Computed values

With r2SCAN, we obtain for PtAgBi6 (R-3) a C33 of 41.30 GPa, a C44 of 18.29 GPa, a ν$_{VRH}$ of 0.415, a longitudinal sound speed in the polycrystalline material of 2.289 km s⁻¹, a polycrystalline transverse sound velocity of 0.871 km s⁻¹ and a Debye temperature from elastic wave velocities of 95.41 K. Calculations on NbV$_2$ (P6$_3$/mmc) with HSE06 yield a C33 of 310.1 GPa, a C44 of 17.25 GPa and a ν$_{VRH}$ of 0.411. With PBEsol, we obtain for W$_8$Cr (I4/mmm) a C33 of 532.3 GPa, a C44 of 141.0 GPa, a ν$_{VRH}$ of 0.294, a longitudinal sound speed in the polycrystalline material of 5.295 km s⁻¹, a polycrystalline transverse sound velocity of 2.857 km s⁻¹ and a Debye temperature from elastic wave velocities of 382.9 K. Calculations on MgZr$_4$Zn (P4/mmm) with r2SCAN (remark: doubtful: it relaxed to a cell whose proportions differ from the given one's by over 8%) yield a C33 of 95.66 GPa, a C44 of 66.32 GPa, a ν$_{VRH}$ of 0.300, a longitudinal sound speed in the polycrystalline material of 4.732 km s⁻¹, a polycrystalline transverse sound velocity of 2.531 km s⁻¹ and a Debye temperature from elastic wave velocities of 301.1 K. With HSE03, we obtain for CaNiCu$_4$ (P-6m2) a C33 of 177.6 GPa, a C44 of 46.27 GPa and a ν$_{VRH}$ of 0.298. Calculations on Nb3C2 (P4/mbm) with HSE06 yield a C33 of 485.6 GPa, a C44 of 149.1 GPa, a ν$_{VRH}$ of 0.266, a longitudinal sound speed in the polycrystalline material of 7.694 km s⁻¹, a polycrystalline transverse sound velocity of 4.347 km s⁻¹ and a Debye temperature from elastic wave velocities of 630.4 K. Calculations on Al2SiSe (I-42d) with r2SCAN yield a C33 of 103.2 GPa, a C44 of 45.75 GPa, a ν$_{VRH}$ of 0.268, a longitudinal sound speed in the polycrystalline material of 6.319 km s⁻¹, a polycrystalline transverse sound velocity of 3.560 km s⁻¹ and a Debye temperature from elastic wave velocities of 412.5 K. Calculations on Ag$_3$Sb (P6$_3$/mmc) with r2SCAN yield a C33 of 121.2 GPa, a C44 of 22.27 GPa, a ν$_{VRH}$ of 0.404, a longitudinal sound speed in the polycrystalline material of 3.416 km s⁻¹, a polycrystalline transverse sound velocity of 1.369 km s⁻¹ and a Debye temperature from elastic wave velocities of 171.8 K. With rVV10, we obtain for In$_2$Sb$_2$S$_3$Te$_3$ (R3m) a C33 of 42.83 GPa, a C44 of 8.11 GPa and a ν$_{VRH}$ of 0.370. Calculations on HfZr$_3$Ir$_4$Sb$_4$ (P-42m) with PBEsol yield a C33 of 236.0 GPa, a C44 of 59.99 GPa, a frequency of the highest optical mode at Γ in the computed cell of 231.1 1/cm, a HfIrSb–ZrIrSb mixing energy (P-42m endmembers as reference) of -13.47 meV/atom, a ν$_{VRH}$ of 0.316 and a longitudinal sound speed in the polycrystalline material of 4.609 km s⁻¹. With PBEsol, we obtain for BeCdSi$_2$P$_4$ (I-4) a C33 of 139.3 GPa, a C44 of 66.55 GPa, a frequency of the highest optical mode at Γ in the computed cell of 527.9 1/cm, a ν$_{VRH}$ of 0.256, a longitudinal sound speed in the polycrystalline material of 6.884 km s⁻¹ and a polycrystalline transverse sound velocity of 3.944 km s⁻¹. With PBEsol, we obtain for WCr$_3$Al$_2$C$_2$ (P3m1) a C33 of 378.7 GPa, a C44 of 142.5 GPa, a ν$_{VRH}$ of 0.226, a longitudinal sound speed in the polycrystalline material of 7.205 km s⁻¹, a polycrystalline transverse sound velocity of 4.286 km s⁻¹ and a Debye temperature from elastic wave velocities of 627.4 K. Calculations on RuRhPt2Al4 (P4mm) with PBEsol yield a C33 of 377.3 GPa, a C44 of 102.1 GPa and a ν$_{VRH}$ of 0.337. Calculations on MgZn$_2$HgTe$_4$ (I-4) with PBEsol yield a C33 of 57.05 GPa, a C44 of 23.62 GPa, a frequency of the highest optical mode at Γ in the computed cell of 248.7 1/cm, a ν$_{VRH}$ of 0.326, a longitudinal sound speed in the polycrystalline material of 3.392 km s⁻¹ and a polycrystalline transverse sound velocity of 1.724 km s⁻¹. Calculations on SnPt2Se6 (P-31m) with r2SCAN+D3(BJ) yield a C33 of 22.98 GPa, a C44 of 4.44 GPa and a ν$_{VRH}$ of 0.285. Calculations on TiMo$_2$Ga$_2$ (P4/mbm) with PBEsol yield a C33 of 320.9 GPa, a C44 of 138.0 GPa, a ν$_{VRH}$ of 0.259, a longitudinal sound speed in the polycrystalline material of 6.364 km s⁻¹, a polycrystalline transverse sound velocity of 3.628 km s⁻¹ and a Debye temperature from elastic wave velocities of 486.1 K. Calculations on CsKMg2Sb2 (P4mm) with BEEF-vdW yield a C33 of 18.76 GPa, a C44 of 7.19 GPa, a ν$_{VRH}$ of 0.236, a longitudinal sound speed in the polycrystalline material of 2.967 km s⁻¹, a polycrystalline transverse sound velocity of 1.744 km s⁻¹ and a Debye temperature from elastic wave velocities of 174.0 K. With PBEsol, we obtain for Ta4SnC2P (P-6m2) a C33 of 328.6 GPa, a C44 of 128.8 GPa, a ν$_{VRH}$ of 0.287, a longitudinal sound speed in the polycrystalline material of 5.210 km s⁻¹, a polycrystalline transverse sound velocity of 2.846 km s⁻¹ and a Debye temperature from elastic wave velocities of 389.0 K. Calculations on Nb$_2$VC$_2$ (P4/mbm) with PBEsol yield a C33 of 516.4 GPa, a C44 of 170.9 GPa, a frequency of the highest optical mode at Γ in the computed cell of 629.3 1/cm, a Nb$_3$C$_2$–V$_3$C$_2$ mixing energy (P4/mbm endmembers as reference) of -58.98 meV/atom, a ν$_{VRH}$ of 0.257 and a longitudinal sound speed in the polycrystalline material of 8.096 km s⁻¹. Calculations on Ca2RhN2 (I4/mmm) with PBEsol yield a C33 of 244.5 GPa, a C44 of 46.79 GPa, a ν$_{VRH}$ of 0.273, a longitudinal sound speed in the polycrystalline material of 5.916 km s⁻¹, a polycrystalline transverse sound velocity of 3.308 km s⁻¹ and a Debye temperature from elastic wave velocities of 440.8 K. With PBEsol, we obtain for La$_4$InTe$_3$ (I4/mmm) a C33 of 146.2 GPa, a C44 of 13.17 GPa, a ν$_{VRH}$ of 0.294, a longitudinal sound speed in the polycrystalline material of 3.757 km s⁻¹, a polycrystalline transverse sound velocity of 2.028 km s⁻¹ and a Debye temperature from elastic wave velocities of 210.2 K. Calculations on CaCu$_8$As$_4$ (I4/m) with PBEsol yield a C33 of 144.1 GPa, a C44 of 40.56 GPa, a ν$_{VRH}$ of 0.377, a longitudinal sound speed in the polycrystalline material of 4.097 km s⁻¹, a polycrystalline transverse sound velocity of 1.818 km s⁻¹ and a Debye temperature from elastic wave velocities of 247.0 K. Calculations on W5RuPt4 (P4/mmm) with PBEsol yield a C33 of 517.3 GPa, a C44 of 204.1 GPa, a ν$_{VRH}$ of 0.281, a longitudinal sound speed in the polycrystalline material of 5.239 km s⁻¹, a polycrystalline transverse sound velocity of 2.891 km s⁻¹ and a Debye temperature from elastic wave velocities of 389.1 K. Calculations on VW$_8$Mo$_4$ (R-3m) with PBEsol yield a C33 of 475.2 GPa, a C44 of 155.7 GPa, a ν$_{VRH}$ of 0.297, a longitudinal sound speed in the polycrystalline material of 5.562 km s⁻¹, a polycrystalline transverse sound velocity of 2.988 km s⁻¹ and a Debye temperature from elastic wave velocities of 399.5 K.